Calculated properties

With SOGGA, we obtain for Na3PuO4 (Fmmm) (+1.2% (001) biaxial strain) a net magnetic moment μ of 0.38 Bohr magnetons per atom.